DFT results

yttrium scandate (YScO3) (space group No. 148), (10-11) surface, 4.5 Å slab; HSE06; conduction band minimum below the vacuum level 1.08 eV
PbCd3S3Se (space group No. 8), neutral vacant Pb site (Va_Pb) (next to 2 S and 2 Se), supercell size: 32 atoms; LDA (remark: doubtful); total magnetization of the cell 0.170 Bohr magnetons; maximum spin magnetic moment on a single atom 0.027 Bohr magnetons
Co3Cu4Al7 (space group No. 123), Zn-for-Al substitution (Zn_Al) (site 1 of 4), 14.3% Zn doping; mBEEF; N(E) within ~0.4 eV of EF 0.271 states/eV per atom; DOS spin polarization near EF 13.61 %; total magnetization of the cell 1.765 Bohr magnetons; maximum spin magnetic moment on a single atom 0.803 Bohr magnetons
NiBi2O6(001) slab (space group No. 136), 4.9 Å slab; r²SCAN; N(E) within ~0.2 eV of EF 0.579 states/eV per atom; DOS spin polarization near EF -99.87 %; maximum spin magnetic moment on a single atom 0.485 Bohr magnetons
ScMoB2 (space group Amm2), neutral Mo vacancy, 28-atom cell, from the pure elements; vdW-DF3-opt1 (remark: doubtful: it includes the strain energy of another functional's geometry); formation energy 4.16 eV
BaSrAg2Sb2Se6 (space group No. 6); HSE06; average electron effective mass 0.26 m₀
YNiZnSi2(100) slab (space group No. 119), 3.9 Å slab; PBEsol; workfunction 3.92 eV
bismuth oxytelluride (Bi2O2Te) (space group No. 139); LDA; theoretical HOMO-LUMO gap 0.000 eV
Sc3GaAl2N6 (space group No. 8), O-for-N substitution (O_N) (next to 3 Al and 1 Sc), 8.33% O doping; LDA; theoretical maximum gap around the Fermi energy 1.892 eV; theoretical HOMO-LUMO gap 0.000 eV
gallium niobate (GaNbO4) (space group No. 12); HSE06; theoretical Eg 5.22 eV
NaPbIrH6 (space group F-43m), Ni substituting for Ir, 1 in 4; LDA+SOC (remark: doubtful); total magnetization of the cell 0.041 Bohr magnetons; maximum spin magnetic moment on a single atom 0.008 Bohr magnetons
Sn4GeSe5(100) slab (space group No. 79), 13.9 Å slab; HISS; theoretical Eg 0.66 eV
Pt3Pd7(100) slab (space group No. 12), 13.7 Å slab; MS-PBEl; workfunction 4.82 eV
LaZrNi2Ge2(11-20) slab (space group No. 164), 4.2 Å slab; PBEsol; N(E) within ~0.2 eV of EF 1.028 states/eV per atom
Hf3Mn3GaSb2 (space group No. 189); PBEsol; N(E) within ~0.4 eV of EF 0.713 states/eV per atom; DOS spin polarization near EF -30.13 %; elastic constant C11 145.9 GPa; elastic constant C12 109.6 GPa; elastic constant C13 86.79 GPa; elastic constant C33 95.32 GPa
YHfNi (space group No. 129); r2SCAN+rVV10 (remark: doubtful: it includes the strain energy of another functional's geometry); ΔEf -0.32 eV per atom
BaIn4Sb2(010) slab (space group No. 12), 10.2 Å slab; r²SCAN; theoretical Eg 0.00 eV
YSc2AlC (space group P4/mmm), neutral Y-on-Al antisite, 30-atom cell; r²SCAN; N(E) within ~0.4 eV of EF 0.534 states/eV per atom
NdSF (space group P4/nmm), (001) surface, 13.6 Å film; PBEsol (remark: doubtful: the run may have ended in a false, metastable or unconverged electronic or spin state); maximum spin magnetic moment on a single atom 3.030 Bohr magnetons
MgSe2 (space group C2/m), (010) surface, 8.9 Å film; LDA; conduction band minimum below the vacuum level 5.05 eV
YScZn6 (space group P4/mmm), Ag substituting for Zn (next to 2 Sc, 2 Y and 10 Zn), 1 in 24; HISS; N(E) within ~0.4 eV of EF 0.227 states/eV per atom
neptunium(IV) oxide (NpO2) (space group No. 225), (311) surface, 8.0 Å slab; HLE16 (remark: doubtful); workfunction 5.19 eV
W4MoC5 (space group No. 187); vdW-DF2; N(E) within ~0.4 eV of EF 0.177 states/eV per atom
Y5Bi4S(001) slab (space group No. 87), 6.1 Å slab; PBEsol (remark: doubtful); N(E) within ~0.2 eV of EF 0.333 states/eV per atom
Mg3Sc2SiO8 (space group Cm), neutral Mg vacancy (site 2 of 3), 28-atom cell, from the pure elements; HSE06; formation energy 9.27 eV
SrNiGe2 (space group Cmmm), (100) surface, 6.2 Å film; HSE06; N(E) within ~0.2 eV of EF 0.380 states/eV per atom
Ti3Ir3SiGe2 (space group P-62m); PET-MAD-S 1.6 (machine-learned potential) (remark: doubtful: the cell and its end members may not have kept one structure); E_mix (ref. TiIrGe and TiIrSi, both P-62m) -25.91 meV atom⁻¹
Zr2SnPtSe8 (space group No. 156), neutral native Se interstitial (Se_i), 36-atom cell, chemical potentials of the pure elements; HSE06+D3(BJ) (remark: doubtful: it includes the strain energy of another functional's geometry); formation energy 1.14 eV
BaLaFeBiO6 (space group Cm), neutral Bi interstitial, 30-atom cell; r²SCAN; max. displacement of host atoms 1.142 Å
Hf3AuN (space group No. 221); MS-PBEl; volume 16.7 A^3/atom
vacancy-ordered double perovskite potassium hexachlorotitanate(111) slab (space group No. 225), 16.9 Å slab; TM; IP 6.82 eV
Mg4AuZn3 (space group R-3m), (10-10) surface, 4.0 Å film; HSE03 (remark: doubtful); N(E) within ~0.2 eV of EF 0.372 states/eV per atom